{"compound": "the reactant complex of the gas-phase reaction Ru(cyclo[CHCHCHCHN])(EtCp) + Si(OH)3(Si(OH)3) → Ru(cyclo[CHCHCHCHN])(Si(OH)3) + Si(OH)3(cyclo[C(CH2CH3)CHCHCHCH])", "system": "singlet; second reactant: a molecular model of an oxygen vacancy, which is an Si-Si bond; surface modeled: silica", "method": "PW6B95-D3(BJ)//ωB97X-D3(BJ)", "remark": "not checked against measurements", "ΔH(298 K) relative to separated reactants [kJ mol⁻¹]": -52.0}
{"compound": "reactant complex of the gas-phase silylation Cu(dmap)2 + SiH2Cl2 → Cu(SiHCl2)(dmap) + Hdmap", "system": "doublet; Hdmap: 1-dimethylamino-2-propanol, dmap: 1-dimethylamino-2-propoxide", "method": "PW6B95-D3(BJ)//ωB97X-D3(BJ)", "remark": "not checked against measurements", "ΔH(298 K) relative to separated reactants [kJ mol⁻¹]": -61.1}
{"compound": "prereaction complex for gas-phase formation of Ti(CH₃O)₄ and HF from Ti(CH₃O)₃F and CH₃OH by protonolysis", "system": "calculated as a singlet", "method": "r²SCAN-D4//ωB97X-D3(BJ)", "remark": "not checked against measurements", "ΔH(298 K) relative to separated reactants [kJ mol⁻¹]": -41.5}
{"compound": "gas-phase Ta(CH₃O)₅ + SiH₂Cl₂ ligand-exchange product complex before dissociation into Ta(CH₃O)₄Cl and SiH₂ClOCH₃", "system": "calculated as a singlet", "method": "PW6B95-D3(BJ)//ωB97X-D3(BJ)", "remark": "not checked against measurements", "ΔH(298 K) relative to separated reactants [kJ mol⁻¹]": -123.8}
{"compound": "gas-phase Ta(CH₃O)₅ + AlCl₃ ligand-exchange product complex before dissociation into Ta(CH₃O)₄Cl and Al(CH₃O)Cl₂", "system": "calculated as a singlet", "method": "PBE0-D3(BJ)//ωB97X-D3(BJ)", "remark": "not checked against measurements", "ΔH(298 K) relative to separated reactants [kJ mol⁻¹]": -245.9}
{"compound": "gas-phase ligand-exchange intermediate (reactants InH(CH₃)₂ + BH₃, products InH₂(CH₃) + BH₂CH₃)", "system": "spin multiplicity 1, containing both the breaking and the forming bonds", "method": "ωB97M-V//ωB97X-D3(BJ)", "remark": "not checked against measurements", "ΔH(298 K) relative to separated reactants [kJ mol⁻¹]": -111.3}
{"compound": "reactant complex of the gas-phase abstraction Ti(N(CH3)2)2Cl2 + CH3 → Ti(N(CH3)2)2Cl + CH3Cl", "system": "multiplicity = 2", "method": "PW6B95-D3(BJ)//ωB97X-D3(BJ)", "remark": "not checked against measurements", "ΔH(298 K) relative to separated reactants [kJ mol⁻¹]": -7.5}
{"compound": "an intermediate of the gas-phase silylation ZrF4 + SiHCl3 → Zr(SiCl3)F3 + HF", "system": "singlet, whose only reacting bonds are the old Zr-F and the new H-F", "method": "PW6B95-D3(BJ)//ωB97X-D3(BJ)", "remark": "not checked against measurements", "ΔH(298 K) relative to separated reactants [kJ mol⁻¹]": 162.4}